Simulation summary

gaseous SnMe2(OMe)2, name: dimethoxodimethyltin by r2SCAN-D4//ωB97X-D3(BJ) (remark: not checked against measurements) → vertical ionization energy 8.77 eV, adiabatic ionization energy 8.47 eV, adiabatic electron affinity 0.35 eV, anion vertical detachment energy 1.86 eV
gaseous MnI, name: manganese monoiodide by ωB97M-V//ωB97X-D3(BJ) (remark: not checked against measurements) → vertical ionization energy 7.57 eV, adiabatic ionization energy 7.50 eV, adiabatic electron affinity 1.73 eV
gaseous Al(C5Me5)Me2, name: dimethyl(pentamethylcyclopentadienyl)aluminium by PBE0-D3(BJ)//ωB97X-D3(BJ) (remark: not checked against measurements) → vertical ionization energy 7.07 eV, adiabatic ionization energy 6.82 eV
gaseous CFClI, name: chlorofluoroiodomethyl radical by PBE0-D3(BJ)//ωB97X-D3(BJ) (remark: not checked against measurements) → vertical ionization energy 8.68 eV, vertical electron affinity 0.82 eV, adiabatic electron affinity 2.14 eV, anion vertical detachment energy 3.22 eV
gaseous PO2F, name: fluorodioxophosphorus by PBE0-D3(BJ)//ωB97X-D3(BJ) (remark: not checked against measurements) → vertical ionization energy 12.90 eV, adiabatic ionization energy 12.60 eV, vertical electron affinity 0.69 eV, adiabatic electron affinity 2.03 eV, anion vertical detachment energy 3.33 eV
gaseous AlCl2(Me-amd), name: dichloro(N,N'-dimethylacetamidinato)aluminium by r2SCAN-D4//ωB97X-D3(BJ) (remark: not checked against measurements) → vertical ionization energy 8.38 eV, adiabatic ionization energy 8.07 eV
gaseous Ir(CO)2, name: dicarbonyliridium by r2SCAN-D4//ωB97X-D3(BJ) (remark: not checked against measurements) → vertical ionization energy 8.56 eV, adiabatic electron affinity 2.26 eV, anion vertical detachment energy 2.67 eV
gaseous Mo(CO)5, name: pentacarbonylmolybdenum by ωB97M-V//ωB97X-D3(BJ) (remark: far from the other functionals) → vertical ionization energy 8.20 eV, adiabatic ionization energy 7.85 eV
gaseous B(NH2)2, name: diamidoboron by ωB97M-V//ωB97X-D3(BJ) (remark: not checked against measurements) → vertical ionization energy 7.61 eV, adiabatic ionization energy 5.65 eV, adiabatic electron affinity 0.06 eV, anion vertical detachment energy 0.25 eV
gaseous SiHMeCl, name: chlorohydrido(methyl)silicon by B2GP-PLYP-D3(BJ)//ωB97X-D3(BJ) (remark: not checked against measurements) → vertical ionization energy 8.27 eV, adiabatic ionization energy 7.19 eV, vertical electron affinity 0.78 eV, anion vertical detachment energy 2.21 eV
gaseous Ru(OMe)2, name: dimethoxoruthenium by r2SCAN-D4//ωB97X-D3(BJ) (remark: not checked against measurements) → vertical ionization energy 7.83 eV, vertical electron affinity 1.22 eV, adiabatic electron affinity 1.35 eV, anion vertical detachment energy 1.49 eV
gaseous Ge(OH)(acac), name: (acetylacetonato)(hydroxo)germanium by B2GP-PLYP-D3(BJ)//ωB97X-D3(BJ) (remark: not checked against measurements) → vertical ionization energy 8.81 eV, adiabatic ionization energy 7.97 eV, vertical electron affinity -0.01 eV, adiabatic electron affinity 0.56 eV, anion vertical detachment energy 0.97 eV
gaseous GaMe3(CO), name: carbonyltrimethylgallium by B2GP-PLYP-D3(BJ)//ωB97X-D3(BJ) (remark: not checked against measurements) → vertical ionization energy 9.29 eV, adiabatic ionization energy 8.28 eV, adiabatic electron affinity 0.36 eV, anion vertical detachment energy 1.29 eV
gaseous COI2, name: diiodooxocarbon by CCSD(T)//ωB97X-D3(BJ) → vertical ionization energy 9.65 eV, adiabatic ionization energy 9.55 eV
gaseous HfH(NMe2)3, name: tris(dimethylamido)hydridohafnium by B2GP-PLYP-D3(BJ)//ωB97X-D3(BJ) (remark: not checked against measurements) → vertical ionization energy 8.07 eV, adiabatic ionization energy 7.34 eV
gaseous IrCp(PF3), name: (cyclopentadienyl)(trifluorophosphine)iridium by r2SCAN-D4//ωB97X-D3(BJ) (remark: not checked against measurements; a ground state's spin is unsure) → vertical ionization energy 7.28 eV, adiabatic ionization energy 6.99 eV, vertical electron affinity 1.26 eV, adiabatic electron affinity 1.75 eV
gaseous In(NHMe), name: (methylamido)indium by CCSD(T)//ωB97X-D3(BJ) (remark: not checked against measurements) → vertical ionization energy 7.95 eV, adiabatic ionization energy 7.32 eV
gaseous AuCl(PH3), name: chloro(phosphine)gold by B2GP-PLYP-D3(BJ)//ωB97X-D3(BJ) (remark: not checked against measurements) → vertical ionization energy 9.59 eV, adiabatic ionization energy 9.50 eV, vertical electron affinity 0.26 eV
gaseous Si(CH2tBu)F3, name: trifluoro(neopentyl)silane by PBE0-D3(BJ)//ωB97X-D3(BJ) (remark: not checked against measurements) → vertical ionization energy 10.95 eV, adiabatic ionization energy (the cation is in loosely held pieces) 9.73 eV
gaseous CF2BrI, name: bromodifluoroiodomethane by r2SCAN-D4//ωB97X-D3(BJ) (remark: this method's mean absolute error is over its lab check's limit) → vertical ionization energy 9.79 eV
gaseous CoF2(OH), name: difluoro(hydroxo)cobalt by CCSD(T)//ωB97X-D3(BJ) (remark: not checked against measurements) → vertical ionization energy 12.10 eV, vertical electron affinity 2.89 eV, adiabatic electron affinity 3.27 eV, anion vertical detachment energy 3.96 eV
gaseous TaClBr3, name: tribromochlorotantalum by CCSD(T)//ωB97X-D3(BJ) (remark: not checked against measurements) → vertical ionization energy 7.18 eV, adiabatic ionization energy 6.94 eV, vertical electron affinity 1.73 eV, adiabatic electron affinity 2.05 eV, anion vertical detachment energy 2.32 eV
gaseous MnCp2, name: bis(cyclopentadienyl)manganese by PBE0-D3(BJ)//ωB97X-D3(BJ) (remark: a ground state's spin is unsure) → vertical ionization energy 5.90 eV, adiabatic ionization energy 5.92 eV
gaseous HfCl3(NHMe), name: trichloro(methylamido)hafnium by CCSD(T)//ωB97X-D3(BJ) (remark: not checked against measurements) → vertical ionization energy 9.78 eV, adiabatic ionization energy 9.12 eV, vertical electron affinity -0.03 eV, adiabatic electron affinity 0.66 eV, anion vertical detachment energy 1.99 eV
gaseous ZrI3, name: zirconium triiodide by CCSD(T)//ωB97X-D3(BJ) → vertical ionization energy 7.41 eV
gaseous ZrMe4, name: tetramethylzirconium by CCSD(T)//ωB97X-D3(BJ) (remark: not checked against measurements) → vertical ionization energy 9.47 eV, adiabatic ionization energy 8.63 eV, adiabatic electron affinity 0.11 eV, anion vertical detachment energy 0.65 eV
gaseous Ni(CO)3, name: tricarbonylnickel by PBE0-D3(BJ)//ωB97X-D3(BJ) (remark: not checked against measurements; the double hybrid and the other functionals disagree) → vertical ionization energy 8.37 eV
gaseous AlMe(NH3), name: ammine(methyl)aluminium by PBE0-D3(BJ)//ωB97X-D3(BJ) (remark: not checked against measurements) → vertical ionization energy 6.44 eV, adiabatic ionization energy 6.14 eV
gaseous PH(OH), name: hydrido(hydroxo)phosphorus by r2SCAN-D4//ωB97X-D3(BJ) (remark: not checked against measurements) → vertical ionization energy 8.66 eV, adiabatic ionization energy 8.54 eV, vertical electron affinity 0.27 eV, adiabatic electron affinity 0.59 eV, anion vertical detachment energy 0.88 eV
gaseous NI2, name: nitrogen diiodide by PBE0-D3(BJ)//ωB97X-D3(BJ) (remark: not checked against measurements) → vertical ionization energy 8.94 eV, vertical electron affinity 1.97 eV, adiabatic electron affinity (the anion is in loosely held pieces) 2.41 eV, anion vertical detachment energy (the anion is in loosely held pieces) 3.68 eV
gaseous SiCpCl3, name: trichloro(cyclopentadienyl)silane by r2SCAN-D4//ωB97X-D3(BJ) (remark: not checked against measurements) → vertical ionization energy 8.59 eV, adiabatic ionization energy 8.23 eV, adiabatic electron affinity 0.60 eV, anion vertical detachment energy 2.57 eV
gaseous SiCl2(PMe3), name: dichloro(trimethylphosphine)silicon by r2SCAN-D4//ωB97X-D3(BJ) (remark: not checked against measurements) → vertical ionization energy 7.52 eV, adiabatic ionization energy 6.81 eV, adiabatic electron affinity 0.29 eV, anion vertical detachment energy 2.21 eV